Computed values

Task: estimate the r²SCAN result for monoclinic Y6As5Se in #12.
Answer: reflectivity for light of wavelength 450 nm 35 %, reflectivity for light of wavelength 550 nm 35 %, reflectivity for light of wavelength 633 nm 33 % and reflectivity for light of wavelength 650 nm 33 %

Task: estimate the r²SCAN result for rhombohedral Sc4Ir2Cu in #166.
Answer: reflectivity for light of wavelength 450 nm 39 %, reflectivity for light of wavelength 550 nm 46 %, reflectivity for light of wavelength 633 nm 51 % and reflectivity for light of wavelength 650 nm 51 %

Task: estimate the r²SCAN result for orthorhombic La2FeGe4 in #38.
Answer: shear elastic modulus 44.0 GPa, E-modulus 110 GPa, Poisson's ratio (μ) 0.25, ρ 6.62 g/cm^3, bulk modulus B 74.3 GPa and universal elastic anisotropy (AU) 0.43

Q: What does r2SCAN+U+rVV10 give for rhombohedral K3Tl3VBr8 in #166?
A: The ab-plane hole mass is 6.0 m_e and the mh* along c is 2.7 m_e.